the first TS of the aqueous Si(GeH3)(OH)2-GeH3 + HF reaction (Si-Ge bond breaking, cluster model of SiGe) (2 further explicit waters, etchant at 1 mol/L, associative path; at this point: Si-F forms and 2 H transfers) was studied in ωB97M-V/SMD//B3LYP-D4, where its Wiberg bond index (WBI) for the Si-Ge bond to the departing group equals 0.90, its partial charge on the central Si from IAO population analysis equals 1.21 e, its IAO charge q(Ge) of the leaving atom equals 0.15 e and its Si-F Wiberg bond order (forming bond) equals 0.34.

the first transition state in the aqueous oxidation of the Si-Ge bond of SiH(OH)2-GeH3 (a cluster model of SiGe) by H2O2 with F⁻ (3 further explicit waters, etchant at 1 mol/L, its parts already together, multistep oxidation; at this point: Si-F forms) was studied in ωB97M-V/SMD//B3LYP-D4, where its Wiberg bond index (WBI) for the Si-Ge bond to the departing group equals 0.91, its partial charge on the central Si from IAO population analysis equals 1.26 e, its IAO charge q(Ge) of the leaving atom equals 0.15 e and its Si-F Wiberg bond order (forming bond) equals 0.17.

INT1 for F⁻-mediated Si–Ge bond cleavage in Si(GeH3)(SiH3)(OH)–GeH3 (SiGe cluster model) in water (3 further explicit waters, etchant at 1 mol/L, associative path; at this point: adduct) was studied in ωB97M-V/SMD//B3LYP-D4, where its Wiberg bond index (WBI) for the Si-Ge bond to the departing group equals 0.71, its partial charge on the central Si from IAO population analysis equals 0.86 e, its IAO charge q(Ge) of the leaving atom equals -0.02 e and its Wiberg index of the Si–F bond just formed equals 0.38.

the first transition state in the aqueous oxidation of the Si-Ge bond of SiH(OH)2-GeH3 (a cluster model of SiGe) by ClO⁻ (3 further explicit waters, etchant at 1 mol/L, multistep oxidation; at this point: Si-O forms) was studied in ωB97M-V/SMD//B3LYP-D4, where its Wiberg bond index (WBI) for the Si-Ge bond to the departing group equals 0.88, its partial charge on the central Si from IAO population analysis equals 1.26 e, its IAO charge q(Ge) of the leaving atom equals 0.11 e and its Si-O Wiberg bond order (forming bond) equals 0.25.